{"compound": "4H-SiC", "system": "P hopping between interstitial positions, 3+ charge state", "method": "RPA+ on HSE06's orbitals", "remark": "this method missed its lab check", "activation energy for migration in the (0 0 1) plane [eV]": 1.48}